Computed values

[DFT (r2SCAN)] monoclinic Ba2CuAg3O4 [#12]: mean bond length at the Cu site for 2-fold coordination = 1.827 Å, mean bond length at the Ag site for 2-fold coordination = 2.081 Å
[DFT (PBEsol)] KMgCuSe2 [P2/c]: mean bond length at the Cu site for 2-fold coordination = 2.248 Å
[hybrid DFT (HSE06)] monoclinic Sr4Li4Cu3AgO8 [#6]: mean bond length at the Cu site for 2-fold coordination = 1.836 Å, mean bond length at the Ag site for 2-fold coordination = 2.129 Å